rev-vdW-DF2 on r2SCAN+rVV10 geometries gives the reaction Si-O + HF → Si-F + H-O of one molecule with one Si-O bond in vitreous SiO2 (at one Si–O–Si linkage of 157°, 1.65 Å breaking bond selected for a low-energy final state, target Si bonded to 4 O, leaving O to 2 Si) (remark: the same calculation in r2SCAN+rVV10 missed its lab check on reaction energies; a learned potential made the glass) a net reaction energy E_rxn (reference: molecule in vacuum and empty glass matrix, negative values favorable) of -0.98 eV.
rev-vdW-DF2 predicts that CuI* + * → Cu* + I* on Al-terminated θ-CuAl2(001), with * a surface site (remark: this method puts whole depositions too far uphill; the surface itself rearranges) has an energy change of the surface reaction, each species adsorbed on its own of 0.22 eV.
RPBE//rev-vdW-DF2 gives the reaction SiH2Br* → SiH2* + Br* on Si-terminated C54-TiSi2(111) (remark: not checked against measurements) an energy change of the surface reaction, each species adsorbed on its own of -0.03 eV.
optB88-vdW//rev-vdW-DF2 gives C2H5* → CH3* + CH2* on Ir(111) (remark: not checked against measurements) an energy change of the surface reaction, each species adsorbed on its own of 0.16 eV.
optB88-vdW//rev-vdW-DF2 predicts that CH2CHC(O)CHCHCHCH(a) → CH2CHC(O)CHCHCHC(a) + H(a) on the Ni(111) facet (remark: not checked against measurements; close to its periodic image, so may depend on the cell's size) has an energy change of the surface reaction, each species adsorbed on its own of 0.01 eV.
r2SCAN+rVV10 gives the reaction O-[C3H9Si]* + MoCl5 → O-MoCl4* + [C3H9Si]Cl at a full inhibitor layer of (dimethylamino)trimethylsilane (bound by SiMe3(NMe2) + H* → SiC3H9* + C2H7N; 2.0 per nm²), less one molecule per cell, on beta-Si3N4 (0001) with 6.0 OH and 6.0 NH groups per nm² (surface cell area 1.50 nm²) (remark: not checked against measurements; the slab has a lower form) an E(adsorbed products) − E(separated reactants) of -0.34 eV and a ΔE_rxn (separated reactants → separated products) of 0.07 eV.
rev-vdW-DF2//r2SCAN+rVV10 predicts that the reaction Mo(CO)6 → Mo(CO)5* + CO* at a full inhibitor layer of methanesulfonic acid (bound by MeSO3H → CH3SO3* + ½ H2; 5.9 per nm²), less one molecule per cell, on bare Mo(110) (1.54 nm² cell) (remark: not checked against measurements; the reference layer relaxed to a lower form) has an E(adsorbed products) − E(separated reactants) of 0.33 eV.
optB88-vdW//rev-vdW-DF2 gives surface decomposition of Ru(CH2)* to Ru* + CH2* over Ru(0001) (remark: this method puts whole depositions too far uphill) an energy change of the surface reaction, each species adsorbed on its own of -0.14 eV.
HSE06-D3(BJ)//r2SCAN+rVV10 predicts that the reaction MoOF4 → MoOF3* + F* (with one of the surface's OH pulled off it and onto the Mo) on OH-terminated amorphous Al2O3 (7.2 OH nm⁻²) (surface cell area 1.11 nm²) (remark: not checked against measurements; one patch of a glass that a learned potential made; the slab has a lower form) has an E(adsorbed products) − E(separated reactants) of -2.13 eV.
RPBE//rev-vdW-DF2 gives dissociation of adsorbed SiHCH2CHCH2 into adsorbed SiCH2CHCH2 and an adsorbed H atom on Si-terminated PtSi(011) (axes b < a < c) (remark: not checked against measurements) an energy change of the surface reaction, each species adsorbed on its own of -0.38 eV.
optB88-vdW//r2SCAN+rVV10 predicts that the reaction Hacac → C5H7O2* + H* (by C-H scission, with further changes of bonds; Hacac = acetylacetone (enol)) on bare (111) face of platinum (surface cell area 1.07 nm²) (remark: not checked against measurements; its electronic state is in doubt; other bonds change too) has an E(adsorbed products) − E(separated reactants) of -1.31 eV.
rev-vdW-DF2//r2SCAN+rVV10 predicts that the reaction As (second layer) + Si (top layer) → As (top layer) + Si (second layer) (direct exchange between the top two layers; the two bonded atoms swap places directly, with no adatom or vacancy to help) on bare Si(001)-2×1 surface (2.36 nm² supercell) (remark: not checked against measurements; a bare dimer is flat rather than buckled in some state) has an energy change of the reaction of -0.83 eV.
r2SCAN+rVV10 gives the reaction AlMe3 → C3H8Al* + H* (by C-H scission; AlMe3 = trimethylaluminium) at a full inhibitor layer of butanethiol (bound by BuSH → C4H9S* + ½ H2; 6.1 per nm²), less one molecule per cell, on bare (111) face of copper (surface cell area 1.48 nm²) (remark: not checked against measurements) an E(adsorbed products) − E(separated reactants) of -0.46 eV.
optB88-vdW//rev-vdW-DF2 gives the reaction Rh(CH2CHCH2)3* + H* → Rh(CH2CHCH2)2* + CH3CHCH2* on Al/Rh-terminated RhAl(110) (remark: this method puts whole depositions too far uphill) an energy change of the surface reaction, each species adsorbed on its own of -2.22 eV.
RPBE//rev-vdW-DF2 predicts that C2H6(a) → C2H5(a) + H(a) on the Si-terminated (112) face of the tetragonal polymorph of WSi2 (remark: not checked against measurements) has an energy change of the surface reaction, each species adsorbed on its own of -0.76 eV.
RPBE//rev-vdW-DF2 predicts that Ti(NH)Cl2(a) → TiCl2(a) + NH(a), TiN(100), N/Ti termination (remark: this method puts whole depositions too far uphill) has an energy change of the surface reaction, each species adsorbed on its own of 1.76 eV.